rev-vdW-DF2//r²SCAN+rVV10 gives the etch step (*O)SiF3 + H2O(g) → *OH + SiF3(OH)(g) (H2O breaking the last Si-O back bond; once the site has reacted with 2 HF) on amorphous SiO$_2$ (4.1 OH/nm²) (at a site where one Si atom starts bonded to F at 1.56, F at 1.57, F at 1.57, O at 1.60 Å, 1.45 nm² cell) (remark: not checked against measurements; one patch of a glass that a learned potential made; one site of one small amorphous model; the surface is metastable, as it has a lower form) an adsorption energy before reaction (negative if bound) of -0.48 eV, a reaction energy (from the separated reactants to the separated products) of 0.28 eV, a reaction energy (from the separated reactants to the separated products, at the best site found) of 0.08 eV and a reaction energy (from the separated reactants to the adsorbed products, before desorption) of -0.37 eV.
HSE06-D3(BJ)//r²SCAN+rVV10 predicts that the reaction SiH3CH3(g) → SiH2CH3* + H* (dissociative adsorption) at the two atoms of one dimer (bare Si and bare Si) on clean Si(001)-2×1, strained by −1.5% in its plane (2.29 nm² cell) (remark: not checked against measurements) has an adsorption energy before reaction (negative if bound) of -0.69 eV and a reaction energy (from the separated reactants to the product) of -2.41 eV.